DFT results

Formula; Symmetry; Functional; Largest lasting moment of a d shell in the paramagnet [μB]; Largest instantaneous moment of a d shell [μB]
Pd4ZnO8; R-3m; PBEsol+DMFT; 1.654; 1.743